Computed values

bare C54-TiSi2(001), surface Ti atom (bonded to 7 Si, and to F and 2 C of the adsorbate; 0.2 Å above the adsorbate-free surface's top heavy atom) beside reacted hexafluorobutadiene (split into C4F3 (on Si and Ti) and 3 × F (on Ti)), coverage 0.64 per nm² by PBEsol ΔSCF on r²SCAN+rVV10 geometries (remark: its lab check passed, but had no case like this; the thin slab distorts; the surface is metastable, as it has a lower form; other products may be lower) -> Ti 2p3/2 chemical shift referenced to the substrate's own Ti 2p3/2 line 1.11 eV
clean TiN(100) slab, surface Ti atom (bonded to 5 N, and to F of the adsorbate; 0.1 Å above the adsorbate-free surface's top heavy atom) beside adsorbed atomic F, at a coverage of 0.86/nm² by r²SCAN ΔSCF on r²SCAN+rVV10 geometries (remark: its lab check passed, but had no case like this) -> Ti 2p3/2 chemical shift referenced to the substrate's own Ti 2p3/2 line 0.89 eV, initial-state contribution to the substrate-referenced titanium 2p3/2 binding-energy shift 0.87 eV, final-state contribution to the Ti 2p3/2 core-level shift relative to the substrate peak 0.02 eV
bare anatase TiO2(101), surface Ti atom (bonded to 5 O, and to F of the adsorbate; 0.7 Å below the adsorbate-free surface's top heavy atom; one of 2 alike) beside reacted MoF6 (split into F5Mo (on O and Ti) and F (on Ti)), coverage 0.86 per nm² by r²SCAN ΔSCF on r²SCAN+rVV10 geometries (remark: its lab check passed, but had no case like this; other products may be lower; less sure for a transition metal in a compound) -> Ti 2p3/2 chemical shift referenced to the substrate's own Ti 2p3/2 line -0.03 eV, initial-state contribution to the substrate-referenced titanium 2p3/2 binding-energy shift -0.25 eV, final-state contribution to the Ti 2p3/2 core-level shift relative to the substrate peak 0.22 eV